Simulation summary

formula, symmetry, system, functional, calculated min. direct gap [eV]
C6H8N2, P21/c, at 3 GPa, evGW0@r2SCAN, 5.406